Ca₆S₅Se (space group C2/m) by GGA-PBEsol → transverse wave speed c_T in a polycrystalline solid 3.736 km s⁻¹, Debye temperature from elastic wave velocities 434.0 K